Simulation summary

## NaMgBO3 (C2/c)
r²SCAN results
C11: 265 GPa
C12: 87.8 GPa
C13: 36.8 GPa
C22: 312 GPa
C23: 36.0 GPa
C33: 183 GPa